According to HISS, an As dangling bond (backed by one As, one Ga and one In) with added SH near the interface of Al$_2$O$_3$ on As-terminated In$_{0.5}$Ga$_{0.5}$As(001) (0.9 Å beneath the top (001) surface of In$_{0.5}$Ga$_{0.5}$As, As-terminated, in contact with Al$_2$O$_3$, interface 1) (remark: one site in one model; the site was built around H, so may be tight; a lower structure may be missing; the passivant doesn't stay bonded at the defect; the defect moves or rebonds away from this site; not checked against measurements) has a SH binding energy (positive = bound) vs. the free radical, charge state -1 before and after of 1.56 eV.